Simulation summary

hybrid DFT (HSE06) run on m-hafnium(IV) oxide, defect pair of an O vacancy and a W-on-Hf substitution (V_O–W_Hf), charge 0, spin 1, on the O site with 4 Hf at a mean 2.20 Å, about C1 symmetry, nucleus: O with 1 W at 2.16 Å and 3 Hf at 2.17 to 2.20 Å, 2.16 Å from the atom with the most spin finished: isotropic hyperfine parameter a for ¹⁷O = 1.90 MHz, electron–nuclear dipolar coupling constant T for ¹⁷O (A∥ = A_iso + 2T) = 2.47 MHz, ¹⁷O quadrupole coupling constant = -1.88 MHz, EFG asymmetry parameter η = 0.33, ∫(ρ↑ − ρ↓) dV over the atom's Voronoi cell = 0.059 electrons, integrated s spin density inside the atomic PAW sphere = -0.001 electrons
PBEsol on HSE06 geometries run on monoclinic gallium sesquioxide, defect pair of a Hf-on-Ga substitution and a Be-on-Ga substitution (Hf_Ga–Be_Ga), charge +1, spin 1/2, on the Ga site with 4 O at a mean 1.84 Å and the Ga site with 6 O at a mean 2.00 Å, about C1 symmetry, nucleus: O with 1 Be at 1.61 Å and 2 Ga at 1.83 to 1.95 Å, 2.67 Å from the atom with the most spin finished: isotropic hyperfine parameter a for ¹⁷O = -3.15 MHz, electron–nuclear dipolar coupling constant T for ¹⁷O (A∥ = A_iso + 2T) = -10.1 MHz, ¹⁷O quadrupole coupling constant = 4.63 MHz, ∫(ρ↑ − ρ↓) dV over the atom's Voronoi cell = 0.064 electrons